Simulation summary

## ZnInAlS4 [I-4]
r²SCAN's bands and phonons, by Fröhlich's formula results
Fröhlich parameter max(αe, αh) with r²SCAN phonons: 1.4